Simulation summary

| Compound | Space group | Case | Method | Remark | Result |
|---|---|---|---|---|---|
| PdAs2O6 | P-31m | lattice parameters set to NiAs2O6 values | PET-OMat-S (machine-learned potential) | - | arithmetic mean of the Voigt and Reuss shear moduli 78.88 GPa; isotropic Young's modulus in the Voigt–Reuss–Hill (VRH) scheme 209.9 GPa; c11 390.0 GPa; c12 192.2 GPa; c13 134.4 GPa; c33 238.5 GPa |
| Ag3CuNi2Sn2 | P-4m2 | +0.8% biaxial strain in the (001) plane | BLYP | doubtful: it relaxed to a cell whose proportions differ from the given one's by over 8% | N(E) within ~0.2 eV of EF 0.542 states/eV per atom; energy relative to the unstrained structure 0.081 meV/atom; ⟨σ∥⟩ (tension positive) 0.134 GPa |
| platinum indium arsenide (Pt5InAs) | P4/mmm | - | PBE | - | volume per atom 16.8 A^3/atom |
| molybdenum selenide (MoSe2) | - | nanosheet, +1% uniaxial strain along the shortest lattice vector | PBE | - | calculated Eg^dir 1.403 eV |
| ordered W0.5Mo0.5Al5 | P312 | - | PBE | - | N(E) within ~0.4 eV of EF 0.194 states/eV per atom |
| scandium indium boride (ScIn3B3) | R3m | +4.5% biaxial strain parallel to (0001), zero out-of-plane strain | r²SCAN | - | N(E) within ~0.2 eV of EF 0.368 states/eV per atom |
| GeSb2Se2Te2 | - | nanosheet | LDA | - | conduction-band effective mass 0.10 m₀ |
| InGaAl2O6 | Cm | - | PBE0@PBE | - | calculated Eg^dir 5.305 eV |